Calculated properties

| crystal | space group | system | theory | remark | result |
|---|---|---|---|---|---|
| Al2O3/Ge(001) | - | Ge dangling bond (backed by three Ge) (charge +1; 0.3 Å into the Ge from the interface; nearest its centre are Ge at 0.0 Å, O at 1.8 Å and Ge at 2.5 Å) in a stack | PBEsol on HSE06 geometries | atoms' shifts narrowly missed their lab check; one small model of the interface; includes a wider rearrangement of the stack | initial-state O 1s core-electron binding energy shift (ΔCEBE) induced by the defect on one atom lying 3.3 Å from its centre, the lower in value of 2 classes at that radius 0.23 eV; defect-induced ΔEB(O 1s) (initial state, one atom 3.3 Å from the defect center, higher of 2 distinct values there) 0.48 eV; defect-induced initial-state ΔEB(Al 2p) for one atom at a distance of 3.4 Å from the defect center 1.11 eV; initial-state Ge 2p core-electron binding energy shift (ΔCEBE) induced by the defect on one atom lying 3.8 Å from its centre, the lower in value of 2 classes at that radius 0.25 eV; defect-induced ΔEB(Ge 2p) (initial state, one atom 3.8 Å from the defect center, higher of 2 distinct values there) 0.31 eV; defect-induced initial-state ΔEB(O 1s) for one atom at a distance of 3.8 Å from the defect center 0.44 eV |
| gaseous CoCp(CO)(py) | - | name: carbonyl(cyclopentadienyl)(pyridine)cobalt | G0W0@ωB97X-D3(BJ)//ωB97X-D3(BJ) | not checked against measurements; a ground state's spin is unsure | binding energy of occupied level 7 counted down from the HOMO, degenerate levels counted once 8.0 eV; binding energy of occupied level 8 counted down from the HOMO, degenerate levels counted once 8.4 eV; binding energy of occupied level 9 counted down from the HOMO, degenerate levels counted once 9.4 eV; binding energy of occupied level 10 counted down from the HOMO, degenerate levels counted once 9.7 eV; binding energy of occupied level 11 counted down from the HOMO, degenerate levels counted once 10.3 eV; binding energy of occupied level 12 counted down from the HOMO, degenerate levels counted once 10.3 eV |
| a-In–Ga–Zn–O with cation ratio In:Ga:Zn = 2:3:1 | - | O atom (bonded to 3 In and 1 Zn; to 2 In and 1 Ga without the defect; 2.79 Å from the defect) at interstitial H (charge -1; as a hydroxyl; nearest metals In at 2.6 Å, Ga at 2.6 Å, In at 2.7 Å, Ga at 2.8 Å and In at 2.8 Å) | LAK on r2SCAN geometries | such values missed their lab check; a learned potential made the glass; metals trap two of the electrons, and in HSE06 such forms are almost never as stable as charge +1; includes a lasting rearrangement of the glass | ¹⁷O QCC (C_Q) -3.36 MHz |
| interstitial H near the interface of amorphous Y2O3 on amorphous SiO2 | - | 5.6 Å into the amorphous Y2O3 from interface 2, bonded to 1 O + 1 Y at charge +1, bonded to 4 Y at charge -2 | DFT-r2SCAN | one site in one model; the H stays a proton, with its electrons on the stack's own atoms; its depth differs with its charge; the same calculation in HSE06 missed its lab check | defect effective U parameter centered on charge state 0 -2.06 eV; defect effective U parameter centered on charge state -1 3.61 eV |
| metathesis reaction MoOF4 + Al(C2H5)3 → MoO(C2H5)F3 + Al(C2H5)2F in the gas phase | - | - | transition-state theory with Eckart tunneling on r2SCAN-D4//ωB97X-D3(BJ) | not checked against measurements; overstated, as the saddle lies below the reactants | log10 rate constant (cm3 molecule-1 s-1, 100 °C, high-P limit) -9.6; log10 rate constant (cm3 molecule-1 s-1, 200 °C, high-P limit) -9.8; log10 rate constant (cm3 molecule-1 s-1, 300 °C, high-P limit) -10.4; log10 rate constant (cm3 molecule-1 s-1, 400 °C, high-P limit) -11.0 |
| cubic Cu | #225 | Zr randomly substituted for Cu, 2.9 per 100 lattice sites | DFT-PBEsol | - | theoretical density 9.20 g/cc; volumetric strain with respect to the ideal crystal with an equal number of sites (error bar of at least 0.5 percentage points) 3.1 % |
| gaseous S(NHMe)(NEtMe) | - | name: (ethylmethylamido)(methylamido)sulfur | B2GP-PLYP-D3(BJ)//ωB97X-D3(BJ) | not checked against measurements | vertical IE 8.40 eV; adiabatic ionization potential 7.16 eV |
| Hf(NH3)Br2* dissociation into HfBr2* and NH3* on the Hf/N-terminated HfN(100) surface | - | - | harmonic transition-state theory on optB88-vdW//rev-vdW-DF2 | the same calculation in rev-vdW-DF2 missed its lab check on barriers | 200 °C forward rate constant, log10(k/s⁻¹) 5.2; 300 °C forward rate constant, log10(k/s⁻¹) 6.6; 400 °C forward rate constant, log10(k/s⁻¹) 7.5; log10 of the site-normalized backward rate constant in s⁻¹ at unit coverages, 300 °C 5.7 |
| Ga-Zn-O in the amorphous phase (Ga:Zn at. ratio 1:2) | - | Zn atom (neighbours O at 1.96, 1.99, 2.04 and 2.17 Å; nearest metal Zn at 3.00 Å; 2.27 Å from the defect) at interstitial H (charge +1; as a hydroxyl; nearest metals Zn at 2.3 Å, Zn at 2.5 Å, Ga at 2.6 Å, Zn at 2.8 Å and Zn at 2.9 Å) | HSE06 ΔSCF on r2SCAN geometries | not checked against measurements; a learned potential made the glass; without the cell's charged background, about 0.2 eV higher per unit of positive charge | Zn 2p core-level shift (CLS) from the mean Zn binding energy in the pristine film 0.12 eV |
| the reaction cyclo[C(CH3)(CHC(CH3)(O))OSi]* → SiC(CH3)(CHC(CH3)(O))(O)* on Rh(100) | - | - | harmonic transition-state theory on RPBE//rev-vdW-DF2 | further bonds break past the saddle | 200 °C forward rate constant, log10(k/s⁻¹) -11.1; 300 °C forward rate constant, log10(k/s⁻¹) -7.0; 400 °C forward rate constant, log10(k/s⁻¹) -4.1; log10 of the reverse rate constant in s⁻¹ at 300 °C 8.5 |
| In-Zn-O in the amorphous phase (In:Zn at. ratio 1:3) | - | O atom (bonded to 3 In and 1 Zn at 1.98 to 2.26 Å), defect-free, quenched sample 7 | LAK on r2SCAN geometries | such values missed their lab check; a learned potential made the glass; the sign means little, as η is near 1 | ¹⁷O QCC (C_Q) 2.11 MHz |
| reaction Ru(PhEt)* + O* → Ru(cyclo[C(CH2CH2)CHCHCHCHCH])* + OH* on Ru(10-15) | - | PhEt: ethylbenzene | harmonic transition-state theory on rev-vdW-DF2 | this method missed its lab check on barriers; an adsorbate's ring lies on the surface, and has nearly left its metal | log10 of the forward rate constant in site⁻¹ s⁻¹ at 200 °C and unit coverages -5.8; log10 of the forward rate constant in site⁻¹ s⁻¹ at 300 °C and unit coverages -2.6; log10 of the forward rate constant in site⁻¹ s⁻¹ at 400 °C and unit coverages -0.4 |
| surface-hydroxylated m-HfO2(-111) (2.3 OH_t and 2.3 OH_br per nm²) | - | C atom (bonded to 3 H and Si; C-Si 1.85 Å) of intact adsorbed SiMe2Cl2, coverage 0.76 per nm² | r2SCAN on r2SCAN+rVV10 geometries | partly dissociated, with a bond stretched by over 18%; at best metastable, as a reacted form is lower | atoms-in-molecules (AIM) charge on C in the ground state -0.76 e; Bader charge of C with the core hole (hole charge included) -1.42 e; number of electrons gained by the adsorbate on core-hole formation from Bader analysis, which overestimates the charge transfer 0.12 |
| cubic Sc2O3 | - | (V_O–Al_Sc) defect complex, charge +2, on the Sc site with 6 O at 2.08 to 2.16 Å, atom: Sc with 5 O at 1.97 to 2.10 Å, 2.3 Å from the defect | PBEsol ΔSCF on r2SCAN geometries | such values missed their lab check, which had only other elements | Sc 2p BE shift referenced to the same crystallographic site in the pristine host 0.38 eV; Sc 2p core-level shift with respect to the site-averaged pristine bulk value 0.45 eV |
| reaction TaH3(NH3)Cp2* → TaH3Cp2* + NH3* on N-terminated ε-TaN(10-11) | - | - | rev-vdW-DF2 | this method missed its lab check; an adsorbate's ring lies on the surface, and has nearly left its metal | transition-state energy relative to the adsorbed reactant 0.64 eV |
| gas-phase reaction WMeF5 → WF5 + Me | - | - | a collision-limit estimate on r2SCAN-D4//PBE0-D3(BJ) | not checked against measurements | upper limit of log10 k∞ (k∞ in s⁻¹) at 300 °C -0.2; upper limit of log10 k∞ (k∞ in s⁻¹) at 400 °C 2.5 |
| interstitial H near the interface of pseudomorphic Ge on Si(001) | - | 5.8 Å into the Ge from interface 1, bonded to 2 Ge at charge +1, bonded to 1 Ge at charge -1 | TASK | one site in one model; a charge may be bound only by the small cell; the same calculation in HSE06 missed its lab check | defect effective U parameter centered on charge state 0 -0.43 eV |
| wurtzite AlN | #186 | Ca_Al defect, charge 0, spin 1/2, about Cs symmetry, nucleus: Al with 4 N at 1.88 to 1.90 Å, 3.28 Å from the atom with the most spin, mean of 2 alike | DD-PBE0 on HSE06 geometries | the isotropic part lacks core polarization | ²⁷Al isotropic hyperfine coupling constant 0.37 MHz; ²⁷Al anisotropic hyperfine constant b (A∥ = a + 2b) 0.51 MHz |
| the reaction AlCpCl2* → AlCpCl* + Cl* on Al/Ru-terminated RuAl(110) | - | - | optB88-vdW//rev-vdW-DF2 | the same calculation in rev-vdW-DF2 missed its lab check; an adsorbate's ring lies on the surface, and has nearly left its metal; the top lies below the separated reactants or products | transition-state energy relative to the adsorbed reactant 0.29 eV |
| excess sulfur atom in a-Ta4N5 | - | in one cell, at the most stable site, with nearby atoms Ta 2.38, Ta 2.46, Ta 2.53, Ta 2.90 Å away | DFT-r2SCAN | a most stable site has a host atom moved to another place, and a lower one may have been missed; a learned potential made the glass | vibration frequency of the softest of the three sulfur modes in a static host 229 1/cm; S local vibrational mode (LVM) frequency (middle of three, fixed host) 298 1/cm; vibrational frequency ν_max of S (highest of 3 modes, fixed host) 440 1/cm |
| Er-substituted Pbca Hf0.5Zr0.5O2 (antipolar orthorhombic), Er/(all cations) = 6.25%, compensating O vacancy site fraction = 1.56% | - | clamped to the polar phase's (001) plane at +2% biaxial strain, in its own lowest orientation, one quasi-random Hf15Zr15Er2O63 cell | DFT (LDA) | not checked against measurements | pseudocubic short-axis length 4.905 Å; middle pseudocubic lattice parameter 5.111 Å; length of the longest pseudocubic cell edge 5.310 Å |
| SrRuO3/t-PbTiO3 (P4mm)/SrRuO3 (001) junction with RuO2-terminated electrodes at zero bias (short circuit) | - | 17 cation planes thick, ending in PbO, cubic perovskite SrRuO3 strained to fit the film, abrupt single-domain model, with Ca in place of all the outermost cations at its top interface, at the top electrode | r2SCAN+rVV10 | this method missed its lab check; sensitive to spin; a band edge is near the Fermi level in r2SCAN+rVV10, so carriers may spill into the film; includes any change in the interface's bonding | change in electron Schottky barrier height on polarization reversal (P away from minus toward the electrode) 1.55 eV; effective electrode screening length (λ_eff) 0.114 Å |
| a-In–Ga–Zn–O with cation ratio In:Ga:Zn = 2:1:3 | - | O atom (bonded to 2 In, 1 Ga and 1 Zn; 3.75 Å from the defect) at interstitial H (charge -1; as H on metal; nearest metals Zn at 1.7 Å, In at 1.8 Å, Zn at 2.7 Å, Zn at 2.8 Å and Zn at 3.0 Å) | HSE06 on r2SCAN geometries | such values missed their lab check; a learned potential made the glass; usually not the lowest form at this charge; includes a lasting rearrangement of the glass | ¹⁷O QCC (C_Q) 3.36 MHz |
| Ni(111) whose terrace holds 1.2 F atoms per nm² | - | etch step *Ni + *F → NiF(g) (the Ni is an adatom, and takes F from the terrace), 0.83 nm² cell | r2SCAN+rVV10 | not checked against measurements | ΔE_rxn before desorption of the products -0.12 eV |